DFT results

crystal  space group  system  theory  remark  result
Cu2In2S3Te  C2  point defect I_S (site 1 of 2), with 8.33% iodine  r2SCAN  -  lattice parameter a 12.92 Å; b lattice parameter 5.786 Å; c 5.743 Å; mean dopant–neighbour distance over the 4 closest atoms 2.902 Å; volume change per atom 3.663 %
HfTi3CrN4  Cm  -  HSE06  doubtful: it includes the strain energy of another functional's geometry  formation energy referenced to the I4/m phases of Ti4CrN4 and Hf4CrN4 22.07 meV per atom
(001)-oriented YFeF6 surface  Fm-3m  d_slab = 12.3 Å  PET-OMat-S (machine-learned potential)  -  γ_surf 0.58 J m⁻²
MgPt3O8  R-3m  point defect Cu_i^{0}, 48-atom cell, chemical potentials of the pure elements  rVV10  -  ΔEf -1.47 eV
K2CdGeSeS3  Cm  -  PBEsol  -  volume per atom 24.6 Å^3/atom
PbZnTe2  -  sheet  optPBE-vdW  doubtful  electron affinity 4.46 eV
(101)-oriented Sc2ZrCo3 surface  P4/mmm  d_slab = 11.8 Å  r2SCAN+rVV10  -  work function Φ 3.64 eV
Sc6Pt4AlGa  C2/m  -  MACE-MPA-0 (machine-learned potential)  -  polycrystalline shear wave velocity 2.179 km s⁻¹; ΘD (elastic) 272.5 K
Li2YO6I  R-3  -  LDA  -  computed Eg 3.01 eV
(100)-oriented SrPt2GaAl surface  I-4m2  d_slab = 10.5 Å  HSE06  doubtful: it includes the strain energy of another functional's geometry  γ_surf 1.09 J m⁻²
(100)-oriented Ba2Au surface  I4/mcm  d_slab = 3.9 Å  r2SCAN+rVV10  -  γ_surf 0.51 J m⁻²
VB2F8  C2/m  -  Hartree-Fock  -  computed largest Eg near the Fermi energy 16.33 eV; computed HOMO-LUMO gap 16.33 eV
Mg2GeSiAs4  I-4  -  HSE06  -  computed Eg 1.89 eV
KNbO3  P4mm  Ge substituting for Nb, 1 in 8  TASK  -  computed largest Eg near the Fermi energy 2.581 eV; computed HOMO-LUMO gap 0.000 eV
strontium zinc oxide  Pna21  -  MACE-MPA-0 (machine-learned potential)  without LO-TO splitting  top zone-centre optical mode 499 cm⁻¹
Yb2SnGe2  P4/mbm  point defect Zn_Ge, 1 of 12 replaced  PBEsol  -  energy of substitution 0.56 eV